Calculated properties

Pd5Mo3 in Pmm2 was studied in PET-OMat-S (machine-learned potential), where its VRH shear modulus G equals 67.69 GPa, its VRH-averaged elastic modulus E equals 181.1 GPa, its ν_VRH equals 0.338, its longitudinal wave velocity of the polycrystalline aggregate equals 4.999 km s⁻¹, its transverse acoustic velocity vT in polycrystalline form equals 2.474 km s⁻¹ and its θD from the mean sound velocity equals 332.4 K.

Within PBEsol, Au8Ge in I4/mmm is found to have a C44 of 27.36 GPa and a ν_VRH of 0.456.

Within AM05, BaAsO3 in Fm-3m is found to have a calculated min. direct gap of 1.765 eV.

BiIn2Se in P4/mmm was studied in r2SCAN+SOC, where its heat of formation equals -0.3 eV atom⁻¹.

Within SCAN+rVV10, Ir21B6Sn2 in Fm-3m (under 5 GPa pressure) is found to have a mean density of states in a window of roughly ±0.4 eV centred on EF of 0.583 states/eV per atom.

AlAu2Ti in P4/mmm was studied in HSE06, where its calculated electronic band gap equals 0.0 eV.

LiSc2BiO6 in R3 (-2.25% biaxial strain in the (0001) plane, other dimensions held) was studied in HISS, where its electron effective mass equals 0.83 m_e.

Within PET-OMat-S (machine-learned potential), InV2C in P6_3/mmc is found to have a mean atomic volume of 13 Å³/atom.